First-principles data

Calculations on Mg(Al)-Mg(Al) in w-aluminum nitride (charge -1, spin 1/2, about Cs symmetry, nucleus: Al with 4 N at 1.85 to 1.90 Å, 2.95 Å from the atom with the most spin) with r²SCAN on HSE06 geometries (remark: the isotropic part lacks core polarization) yield an isotropic ²⁷Al hyperfine coupling a of 2.12 MHz and an axial ²⁷Al hyperfine coupling b (A∥ = a + 2b) of 0.35 MHz.